Computed values

| crystal | system | functional | remark | isotropic ¹¹⁵In HFCC [MHz] | weakest principal hyperfine coupling to the indium-115 nucleus [MHz] | middle eigenvalue of the In-115 hyperfine matrix (ordered by magnitude) [MHz] | strongest principal hyperfine coupling to the indium-115 nucleus [MHz] |
|---|---|---|---|---|---|---|---|
| glassy InGaZnO$_{4}$ | In atom (neighbours O at 2.12, 2.26 and 2.49 Å; H at 1.88 Å; nearest metal Ga at 2.87 Å; 1.88 Å from the defect) with the most spin in its sphere at an O vacancy with one H 2.7 Å away (charge 0; as H on metal; the missing O was bonded to 1 In, 1 Ga and 1 Zn; the metals nearest to the vacant site are In at 2.0 Å, Zn at 2.1 Å, Zn at 2.3 Å, Zn at 3.1 Å and In at 3.2 Å) | LAK on r²SCAN geometries | not checked against measurements; a learned potential made the glass; the structure isn't a minimum in HSE06; it may ionize in a larger cell; the isotropic part lacks core polarization; this form is never the stable one in HSE06 | 5133 | 5058 | 5068 | 5274 |